Computed values

1. Hf3Pt2SSe9 (P3m1): r²SCAN+rVV10 (remark: without LO-TO splitting) ω_max(Γ) 306 1/cm